{"formula": "Sn2TiTaO6", "sg": "Pmm2", "xc": "rev-vdW-DF2", "remark": "doubtful: a missing or small moment may come from starting with too little spin, or none", "electronic density of states near the Fermi level (within about 0.2 eV) [states/eV per atom]": 0.361}
{"formula": "Al2PBr", "sg": "Cm", "xc": "PBE+D3(BJ)", "remark": "doubtful", "electronic density of states near the Fermi level (within about 0.4 eV) [states/eV per atom]": 0.154}
{"formula": "ordered CdS0.5Se0.5", "sg": "P3m1", "case": "P3m1 order with 17% unlike pairs", "xc": "GGA-PBEsol", "calculated band-gap energy [eV]": 0.58}
{"formula": "Ge2V2Te5", "sg": "P-3m1", "xc": "GGA-PBE", "electronic density of states near the Fermi level (within about 0.2 eV) [states/eV per atom]": 0.842, "spin polarization P close to the Fermi level [%]": 94.65, "largest atomic spin magnetic moment [μ_B]": 2.112}
{"formula": "SrCaTi2O6", "sg": "I-42m", "case": "at 2 GPa", "xc": "GGA-PBEsol", "calculated minimum direct band gap [eV]": 2.310}
{"formula": "Ti3W3Sb2", "sg": "R32", "xc": "GGA-PBE", "electronic density of states near the Fermi level (within about 0.2 eV) [states/eV per atom]": 0.474}
{"formula": "SnReS2Se2", "sg": "P3m1", "xc": "rev-vdW-DF2", "E_form [eV per atom]": -0.21}
{"formula": "CuC2N2Se2", "sg": "P-1", "xc": "PBE+D3(BJ)", "remark": "doubtful", "spin polarization P close to the Fermi level [%]": -19.49}